Simulation summary

We ran transition-state theory on r²SCAN+rVV10 on trimethylaluminium adsorbed on a full inhibitor layer of bis(dimethylamino)dimethylsilane (bound by SiMe2(NMe2)2 → SiC4H12N* + C2H6N*; 1.3 per nm²), less one molecule per cell, on bare W(110) (1.48 nm² cell, gas at 10 Pa) (remark: not checked against measurements; with estimated vibrations) and found that its log10 θ_mol,eq (fractional, non-reactive) at 250 °C is 0.0. We ran rev-vdW-DF2//r²SCAN+rVV10 on the reaction B2H6 → B2H5* + H* (opening one of the surface's Si-Si bonds) on Si(110), with one H on each top Si atom (1.25 nm² cell) (remark: r2SCAN+rVV10 missed its lab check on barriers) and found that its activation barrier relative to the adsorbed state is 2.69 eV and its transition-state energy relative to the separated reactants is 2.49 eV. When a surface Al atom (bonded to 5 O; 1.5 Å below the adsorbate-free surface's top heavy atom) beside reacted BCl3 (split into BCl2 (on Al and O) and Cl (on Al)) on clean α-Al2O3(0001) slab (coverage 0.73 per nm²) is calculated with r²SCAN ΔSCF on r²SCAN+rVV10 geometries (remark: its lab check passed, but had no case like this; other products may be lower), the binding energy offset of the aluminum 2p3/2 photoemission peak from the substrate's own peak is 0.29 eV, the initial-state contribution to the Al 2p3/2 core-level shift relative to the substrate peak is 0.14 eV and the screening component of the substrate-referenced aluminum 2p3/2 binding-energy shift is 0.15 eV. When Ti on In's site in bixbyite In2O3 (Ia-3) (C2-symmetric In site, charge +1, no free-carrier scattering, 1e20 defects/cm³) is calculated with r²SCAN + T-matrix and Boltzmann transport (remark: this method missed its lab check on dopants that give free carriers; the defect's scattering is probably a little low), the mean phonon-defect scattering rate at 0.5 THz (force-constant perturbation only) is 0.0081 ns⁻¹, the mean phonon-defect scattering rate at 1 THz (force-constant perturbation only) is 0.15 ns⁻¹, the mean phonon-defect scattering rate at 1.5 THz (force-constant perturbation only) is 0.82 ns⁻¹, the mean phonon-defect scattering rate at 2 THz (force-constant perturbation only) is 3.1 ns⁻¹, the mean phonon-defect scattering rate at 3 THz (force-constant perturbation only) is 19 ns⁻¹ and the mean phonon-defect scattering rate at 4 THz (force-constant perturbation only) is 29 ns⁻¹. We ran RPBE on rescaled r²SCAN geometries on a freestanding 0.31-nm-thick (111)-oriented thin film of nickel disilicide (No. 225) (3 atomic layers, both faces Si-terminated and cut 0.78 Å above the next Ni layer, 300 K, current along [1-21]) (remark: not checked against measurements) and found that its ballistic Landauer conductance per width is 4.18 G₀/nm, its Sharvin conductance per unit area is 1.03 ×10¹⁵ S/m², its per-area ballistic conductance ratio (G/A)/(G/A)_bulk is 1.65 and its CRTA conductivity divided by the bulk value at identical τ is 1.60. We ran DFT-r2SCAN on an O atom (bonded to 2 In and 1 Ga; 3.75 Å from the defect) at interstitial H (charge -1; as a hydroxyl; nearest metals Ga at 2.5 Å, In at 2.8 Å, Zn at 3.1 Å, Ga at 3.2 Å and Zn at 5.4 Å) in underdense amorphous InGaZnO4 of density 5.24 g/cm³ (remark: not checked against measurements; a learned potential made the glass; it may ionize in a larger cell; metals trap two of the electrons, and in HSE06 such forms are almost never as stable as charge +1; includes a lasting rearrangement of the glass; without the cell's charged background, about 0.2 eV higher per unit of positive charge; with the core hole its sign may differ) and found that its initial-state O 1s core-level binding energy shift relative to the O average in the defect-free film is 0.28 eV and its O 1s binding energy shift in the initial-state approximation, relative to the same atom without the defect is 0.16 eV. When Ta in an interstitial position (Ta_i) in 4H-silicon carbide (4H polytype, charge 0, spin 1/2, about C3v symmetry, nucleus: Si with 4 C at 1.78 to 2.01 Å and 1 Ta at 2.25 Å, 2.25 Å from the atom with the most spin, mean of 3 alike) is calculated with DFT-HSE06 (remark: the isotropic part lacks core polarization), the smallest-magnitude principal value of the ²⁹Si hyperfine tensor is 7.00 MHz, the ²⁹Si principal hyperfine coupling constant (intermediate in magnitude) is 11.6 MHz and the ²⁹Si HF tensor principal value Aii (largest in magnitude) is 13.0 MHz. We ran r²SCAN+rVV10 on wurtzite-structure AlN containing 25 at.% beryllium and 25 at.% germanium relative to total cations (stress-free, one quasi-random Al24Be12Ge12N48 cell, single domain) (remark: not checked against measurements) and found that its elastic tensor component C11 is 392 GPa, its elastic tensor component C12 is 123 GPa, its elastic tensor component C13 is 94 GPa, its elastic tensor component C33 is 404 GPa and its elastic tensor component C44 is 118 GPa. We ran RPBE on a 3-atom Rh cluster on the bare ZrN(100) surface (lowest form found, unreacted with the surface) (remark: the same calculation in r2SCAN+rVV10 missed its lab check) and found that its cluster binding energy per atom vs. separated adatoms on the surface (positive = bound) is 0.27 eV, its energy per atom relative to the bulk metal is 0.78 eV and its average energy per atom needed to remove all atoms of the cluster from the surface to vacuum as free atoms is 4.21 eV. We ran B2GP-PLYP-D3(BJ)//ωB97X-D3(BJ) on the reaction CF3CHFCHF2(g) + e⁻ → CF3CHF(g) + CHF2⁻(g) (parent molecule: 1,1,1,2,3,3-hexafluoropropane) (remark: not checked against measurements) and found that its thermodynamic threshold (T = 0 K) is 3.18 eV. We ran a collision-limit estimate on PBE0-D3(BJ) with Lindemann falloff on the gas-phase reaction MoO2F → MoO2 + F (remark: not checked against measurements) and found that its log10 of an upper bound on the rate constant in s⁻¹ at 300 °C, in 100 Pa of N2 is -36.9. When polar orthorhombic (Pca21) ZrO2 with Sr on 6.25% of the cation sites and compensating vacancies on 3.12% of the O sites (stress-free, one quasi-random Zr30Sr2O62 cell) is calculated with r²SCAN+rVV10, the one third of the trace of the static dielectric tensor at fixed strain is 25.5, the εa at fixed strain (static, long axis) is 22.2, the constant-strain static dielectric constant, b-axis component is 25.6 and the clamped static relative permittivity along the polar axis c is 28.8.